Calculated properties

Crystal  Space group  Case  Method  Remark  Result
SrAuZn3  I4mm, #107  -  HSE06  -  density of states within about 0.2 eV of the Fermi level 0.449 states/eV per atom
(100)-oriented V7Ru surface  I4/mmm, #139  10.5 Å film  vdW-DF2  -  density of states within about 0.2 eV of the Fermi level 1.138 states/eV per atom
V3Rh2Pt  P4/mmm, #123  -  PBEsol  -  density of states within about 0.2 eV of the Fermi level 1.018 states/eV per atom; shear modulus (Hill average) 123.7 GPa; Young's modulus (Hill average) 320.6 GPa; elastic constant C11 499.9 GPa; elastic constant C12 108.3 GPa; elastic constant C13 179.1 GPa
(100)-oriented Cu4Zn5 surface  I4/mmm, #139  7.9 Å film  AM05  doubtful  density of states within about 0.2 eV of the Fermi level 0.244 states/eV per atom
La2NiGaSi2  Imm2  -  r²SCAN  -  density of states within about 0.2 eV of the Fermi level 0.543 states/eV per atom
(001)-oriented AgAl surface  Fd-3m, #227  10.0 Å film  HISS  doubtful  density of states within about 0.2 eV of the Fermi level 0.330 states/eV per atom
(11-20)-oriented Sr2LaTe3 surface  P-3m1, #164  9.2 Å film  r²SCAN+SOC  -  density of states within about 0.2 eV of the Fermi level 0.376 states/eV per atom
Ca2BiS  R-3m  (11-20) surface, 4.0 Å film  r²SCAN+SOC  doubtful  density of states within about 0.2 eV of the Fermi level 0.593 states/eV per atom